First-principles data

Ru adatom on Ni(100) by r2SCAN+rVV10 (remark: this method missed its lab check on barriers) → ΔE_hop, easy direction 0.857 eV, Ea (exchange mechanism, adatom with surface atom) 1.150 eV
Ga2O3 (amorphous), O atom (bonded to 3 Ga; 2.68 Å from the defect) (the higher in coupling of 2 such) at an O vacancy holding one H (charge -1; as H on metal; the missing O was bonded to 3 Ga; nearest metals Ga at 1.1 Å, Ga at 1.6 Å, Ga at 2.5 Å, Ga at 3.1 Å and Ga at 3.4 Å) by DFT (r2SCAN) (remark: such values missed their lab check; a learned potential made the glass; metals trap two of the electrons, and in HSE06 such forms are almost never as stable as charge +1) → ¹⁷O quadrupole coupling constant (C_Q) 5.36 MHz, quadrupolar asymmetry parameter ηQ 0.59
gaseous Al(OAc), name: (acetato)aluminium by binary-encounter-Bethe (BEB) theory on Hartree-Fock orbitals with an ωB97M-V threshold (remark: not checked against measurements) → σ_ion (total, electron impact, 10 eV) 0.556 Å², σ_ion (total, electron impact, 12 eV) 1.16 Å², σ_ion (total, electron impact, 15 eV) 2.00 Å², σ_ion (total, electron impact, 20 eV) 3.78 Å², σ_ion (total, electron impact, 30 eV) 6.65 Å², σ_ion (total, electron impact, 50 eV) 9.04 Å²
gaseous ZrCl2, name: zirconium dichloride by ωB97X-D3(BJ) → zero-point energy 0.051 eV
Si-O bond breaking by H2O in the water-solvated Si(OSiH3)F2-OSiH3 cluster model of SiO2, associative route in pure H₂O, 3 explicit waters in addition to the reactants by ωB97M-V/SMD//B3LYP-D4 (remark: this method missed its lab check; in ωB97M-V/SMD it lies below a neighboring minimum, so is no barrier from that side) → ΔG‡(TS2, H transfer) measured from the separated reactants at 25 °C 28.7 kJ mol⁻¹
the gas-phase dissociative electron attachment e⁻ + HCOCl → CHCl + O⁻ by ωB97M-V//ωB97X-D3(BJ) (remark: not checked against measurements; a ground state's spin is unsure) → thermochemical threshold at 0 K 6.26 eV
a Si dangling bond (backed by two Ge and one O) with Al in place of the Si near the interface of HfO2/SiO2 on Si0.75Ge0.25(001) strained to Si, 0.4 Å into the Si0.75Ge0.25 from interface 4, the lower (001) face of Si0.75Ge0.25 against SiO2 by hybrid DFT (HSE06) (remark: one site in one model; shallow levels aren't counted) → equilibrium defect charge state across the full band gap of Si0.75Ge0.25 0.00 e
wz-AlN:Mg,V with 4.17% Mg and 2.08% V as percentages of all cation sites, unstressed, disorder represented by a single Al45Mg2VN48 quasirandom cell by HSE06 on r2SCAN+rVV10 geometries (remark: this method missed its lab check) → calculated band-gap energy (counting any defect levels) 2.8 eV
H-free a-SiO_xC_y with 9 at.% C (cell composition Si42C10O64), reaction Si-O + HF → Si-F + H-O of one molecule with one Si-O bond, scission of a representative 1.61 Å bond, with 4 O around the attacked silicon and 2 Si subtending 122° at the leaving oxygen by r2SCAN+rVV10 (remark: barely checked against measurements; the glass is a bond-switching model; probably about 0.2 eV too low, to judge by coupled cluster on molecules; the attacked bond doesn't fully break) → energy of the transition state with respect to the separated reactants (free molecule and glass) 0.71 eV, ΔE‡ relative to the molecule's lowest minimum beside the bond 1.20 eV
amorphous In-Ga-Zn oxide (In:Ga:Zn = 1:1:2), Ga atom (bonded to 5 O; to 4 O without the defect; 2.57 Å from the defect) at interstitial H (charge -1; as a hydroxyl; nearest metals Zn at 2.4 Å, Ga at 2.6 Å, Ga at 2.7 Å, Zn at 3.0 Å and Ga at 3.0 Å) by DFT (r2SCAN) (remark: not checked against measurements; a learned potential made the glass; metals trap two of the electrons, and in HSE06 such forms are almost never as stable as charge +1; without the cell's charged background, about 0.2 eV higher per unit of positive charge; with the core hole its sign may differ) → initial-state Ga 1s core-level binding energy shift relative to the Ga average in the defect-free film -0.17 eV, defect-induced initial-state shift in the Ga 1s binding energy of the same atom -0.20 eV
cleavage of the IrCl2–Cl bond in gas-phase IrCl3 by ωB97M-V//ωB97X-D3(BJ) (remark: not checked against measurements) → BDE at 0 K 2.34 eV
CaCuIn2 (Cmcm), r²SCAN geometry, a < c < b setting by LAK + Boltzmann transport with a constant mean free path (remark: not checked against measurements) → transverse orbital magnetoresistance ratio averaged over three axes for field times mean free path of 100 T nm 1.5 %, transverse orbital magnetoresistance ratio averaged over three axes for field times mean free path of 1000 T nm 33 %, longitudinal orbital MR (three-axis average, field × mean free path = 100 T nm) 0.56 %, longitudinal orbital MR (three-axis average, field × mean free path = 1000 T nm) 12 %
α-quartz SiO2(10-10) with 7.6 vicinal silanols per nm², etch step (*O)3SiF + HF(g) + H2O(g) → (*O)2SiF2 + *OH + H2O(g) (HF breaking the Si-O back bond, with H2O as the proton's relay), 1.31 nm^2 surface supercell by ωB97M-V//r2SCAN+rVV10 with a CCSD(T) cluster correction (remark: r2SCAN+rVV10 missed its lab check on barriers; a higher saddle may lie on the way; a lower path may exist; the reference surface relaxed to a lower form) → activation energy from the adsorbed state 1.82 eV, ETS − E_separated reactants 0.61 eV, Ea,rev (from the adsorbed products) 0.91 eV
SiCl2* on the Si-terminated hexagonal MoSi2(10-11) surface by optB88-vdW//rev-vdW-DF2 (remark: the same calculation in rev-vdW-DF2 missed its lab check on binding energies; some starts fell apart, so it may be short-lived) → Gibbs free energy change on adsorption (harmonic) at 200 °C and 10 Pa -1.05 eV, Gibbs free energy change on adsorption (harmonic) at 300 °C and 10 Pa -0.79 eV, Gibbs free energy change on adsorption (harmonic) at 400 °C and 10 Pa -0.53 eV
Ge at the bcc Mo Σ5 (210)[001] symmetric tilt GB, solute coverage of one atom per 0.89 nm² by RPBE (remark: only its sign in r2SCAN was checked against measurements) → Δ(2γ_int) per solute atom in the Rice-Wang model, solute at its most stable site on either fracture surface (negative = embrittling) -1.21 eV
non-crystalline In–Ga–Zn oxide with [In]:[Ga]:[Zn] = 1:1:4, O atom (bonded to 1 In, 1 Ga and 1 Zn at 1.83 to 2.06 Å), sample 3, generated by quenching, no defect introduced by r2SCAN with semicore states (remark: such values missed their lab check; a learned potential made the glass) → ¹⁷O quadrupole coupling constant (C_Q) -4.32 MHz
HOCl + GeH2(SiH3)2 → HCl + GeH2(SiH3)(OSiH3) (in water), 1 M undissociated species in pure water, implicit solvent only by ωB97M-V/C-PCM//B3LYP-D4 (remark: checked against only a few measurements) → reaction Gibbs energy ΔrG at 25 °C -334.5 kJ mol⁻¹
hexagonal La2O3 with a bare (0001) surface, surface O atom (bonded to 3 La, and to Hf of the adsorbate; 0.5 Å above the adsorbate-free surface's top heavy atom) beside the adsorbed product of the step Hf(NMe2)4 → Hf(NMe2)3* + NMe2*, surface coverage 0.83 nm⁻² by PBEsol ΔSCF on r2SCAN+rVV10 geometries (remark: its lab check passed, but had no case like this; the substrate's O line converged slowly; the product may have lower forms; a little less sure, as it converged slowly) → EB(O 1s) − EB(substrate O 1s) 0.17 eV
Ru (P6_3/mmc), point defect S_i by RPBE + defect scattering theory → direction-averaged residual resistivity per atomic percent in the dilute limit 8.04 μΩ cm per at.%
the reaction Mo(N(CH3)2)(NH3)* → Mo(N(CH3)2)(NH2)* + H* on Mo/N-terminated β-Mo2N(001) by RPBE//rev-vdW-DF2 → transition-state energy relative to the adsorbed reactant 0.83 eV
a-InGaZnO4 at a low density of 5.53 g/cm³, O atom (bonded to 1 In, 2 Ga and 1 Zn; 3.11 Å from the defect) at interstitial H (charge -1; as H on metal; nearest metals Zn at 1.7 Å, Zn at 1.9 Å, Zn at 2.1 Å, Ga at 2.7 Å and Zn at 2.7 Å) by HSE06 on r2SCAN geometries (remark: such values missed their lab check; a learned potential made the glass; usually not the lowest form at this charge) → ¹⁷O quadrupole coupling constant (C_Q) -2.04 MHz
gas-phase dissociation SnMe2(CF3) → SnMe2 + CF3 by r2SCAN-D4//ωB97X-D3(BJ) (remark: not checked against measurements) → BDE at 0 K 1.69 eV
SiO2/Si0.75Ge0.25(110) strained to Si, model's 30 Si atoms bonded to four O in the amorphous SiO2 in a stack by PBEsol on HSE06 geometries (remark: atoms' shifts narrowly missed their lab check; one small model of the interface; the frozen core made Si's shifts 12% too large in test molecules; includes this model's interface dipole) → mean initial-state Si 2p core-level shift (CLS), referenced to the average BE inside the Si0.75Ge0.25 1.24 eV, lowest initial-state Si 2p BE shift with respect to the average line position in the Si0.75Ge0.25 interior 0.99 eV, maximum initial-state Si 2p binding energy shift relative to the average line inside the Si0.75Ge0.25 1.59 eV
O3 on hydroxylated rutile SnO2 (110) with 4.7 on-top OH and 4.7 bridging OH groups per nm², associative (non-dissociative) adsorption at 0.78 nm⁻² by r2SCAN+rVV10 → adsorbate net charge from Bader analysis -0.03 e, vacuum energy level shift on adsorption -0.09 eV
SrNiIn4 (Cmcm), r²SCAN geometry, a < c < b setting by r2SCAN + spin-orbit coupling → resistivity–mean free path product for transport along a, constant-λ approximation 12.1 ×10⁻¹⁶ Ω m², (ρ₀λ)_b, constant mean free path 23.7 ×10⁻¹⁶ Ω m², ρ₀λ product along c (constant mean free path approximation) 18.3 ×10⁻¹⁶ Ω m², resistivity-mean free path product ρλ in the constant-λ approximation (from the orientationally averaged conductivity) 16.7 ×10⁻¹⁶ Ω m²
gas-phase reaction Al(CH3CH(CH3)O)(CH3)2 → Al(CH3)3 + CH3CHO by transition-state theory on PBE0-D3(BJ) with Lindemann falloff (remark: the same calculation in ωB97M-V missed its lab check on main-group rates; the saddle lies below the separated products) → common logarithm of the gas-phase rate coefficient in s⁻¹ at 300 °C, N2 pressure 100 Pa -1.3
β-Si3N4 (P6_3/m), point defect Sn_Si, charge -1, spin 1/2, about Cs symmetry, nucleus: Si with 4 N at 1.71 to 1.73 Å, 5.88 Å from the atom with the most spin, mean of 2 alike by hybrid DFT (HSE06) (remark: this charge is never the stable one; the isotropic part lacks core polarization) → isotropic HFCC of ²⁹Si -6.85 MHz, anisotropic ²⁹Si hyperfine constant b (A∥ = a + 2b) -0.32 MHz
diamond cubic Si (Fd-3m), Nb on Si's site, net spin 1 μB at charge 0 and 2 μB at charge -1 by hybrid DFT (HSE06) (remark: such values missed their lab check) → Franck–Condon relaxation energy in charge state 0 after a vertical transition from charge state -1 0.03 eV, dimensionless Huang–Rhys coupling constant S for the defect relaxing in charge state 0 from its charge -1 geometry 1.3, effective mode energy in charge state 0, one-dimensional 0/-1 configuration coordinate 26 meV, Franck–Condon relaxation energy in charge state -1 after a vertical transition from charge state 0 0.03 eV, dimensionless Huang–Rhys coupling constant S for the defect relaxing in charge state -1 from its charge 0 geometry 1.3, effective mode energy in charge state -1, one-dimensional 0/-1 configuration coordinate 26 meV
bare Cu2O(111), ordered monolayer of the thiol C12H10S (R-SH → RS* + H*, R = biphenyl-4-yl, H* on a surface anion), 3.23 molecules per nm², 1 per cell by rev-vdW-DF2 (remark: this kind of calculation missed its lab check; such changes were mostly too negative; a non-stoichiometric surface may be more stable; includes a rearrangement of the surface) → Φ_coated − Φ_uncoated (step in E_vac at zero band bending) -1.23 eV
InF3(01-12), reaction In(OCH3)2* + F* → In vacancy + InF(OCH3)2(g) at a top In atom (originally bonded to 6 F), 1.17 nm² cell by r2SCAN+rVV10 (remark: not checked against measurements) → etch product desorption energy 5.33 eV
non-crystalline In–Ga–Zn oxide with [In]:[Ga]:[Zn] = 1:2:1, O atom (neighbours Ga at 1.84 Å (which has 4 O), Ga at 1.89 Å (4 O), In at 2.17 Å (5 O); 2.66 Å from the defect) at an O vacancy (charge 0; the missing O was bonded to 3 Ga; nearest metals Ga at 1.6 Å, Ga at 1.6 Å, Ga at 2.4 Å, Ga at 3.2 Å and Zn at 3.4 Å), 1 eV broadening applied, energy calibrant: measured ZnO peak by r2SCAN with a full core hole (remark: such values missed their lab check; a learned potential made the glass) → energy of the 5th of 5 peaks in the oxygen K-edge X-ray absorption spectrum 546.1 eV
amorphous Al2O3 surface with OH at an areal density of 7.2 nm⁻², C atom (bonded to 3 H and C; one of 2 alike) of intact adsorbed SiH3(NEt2), surface coverage 0.90 nm⁻² by PBEsol ΔSCF on r2SCAN+rVV10 geometries (remark: not checked against measurements; one small patch, and a learned potential made the glass; the surface is metastable, as it has a lower form) → core-level C 1s binding-energy shift (relative to C bonded to 3 H and C in gaseous SiH3(NEt2)) -0.38 eV